isolated Cu adatom on Cu(100) with 0.25 ML of Ga substituted into the surface layer / r2SCAN+rVV10 (remark: not checked against measurements; the added element's arrangement is assumed) / hopping diffusion barrier in the easiest direction: 0.602 eV / barrier for exchange with a surface atom: 0.568 eV
isolated Ru adatom on 2 ML of pseudomorphic Ta on Mo(110) / r2SCAN+rVV10 (remark: not checked against measurements; the added element's arrangement is assumed) / hopping diffusion barrier in the easiest direction: 0.616 eV
one adsorbed Mo atom on a (0001)-oriented Ru substrate compressed by 3% along both in-plane directions / RPBE (remark: not checked against measurements) / hopping diffusion barrier in the easiest direction: 0.521 eV
a single W adatom on two layers of pseudomorphic Ta on W(110) / r2SCAN+rVV10 (remark: not checked against measurements; the added element's arrangement is assumed) / hopping diffusion barrier in the easiest direction: 0.652 eV